First-principles data

Formula & Space group & Method & Volume per atom [A^3/atom] \\
\hline
TiPd7 & I4/mmm & r²SCAN & 14.9 \\
ordered Zr₀.₅Ti₀.₅As & P6₃mc, #186 & GGA-PBEsol & 18.3 \\
ilmenite-type zinc metatitanate & - & PET-MAD-S 1.6+D3(BJ) (machine-learned potential) & 10.2 \\
Zr₂TiGaC & Cmcm, #63 & r²SCAN & 16.7 \\
CoPt₂Ni & P4/mmm, #123 & GGA-PBEsol & 12.9 \\
TiCo₂Al₂ & R3m, #160 & GGA-PBEsol & 13.0 \\
Ca6ZnGa & I4/mmm & GGA-PBEsol & 31.8 \\
Mg₃HfZr₂N₆ & C2/m, #12 & PET-OMat-S (machine-learned potential) & 11.5 \\
PbTe₂ & Pa3̄, #205 & GGA-PBEsol & 37.0 \\
In₃Ga₃P₂SbAs₃ & P1, #1 & MACE-MPA-0+D3(BJ) (machine-learned potential) & 25.7 \\
Sc₆Zn₅Si & Cmmm, #65 & HISS & 18.4 \\
WInO₄ & Pmmm, #47 & GGA-PBEsol & 12.2 \\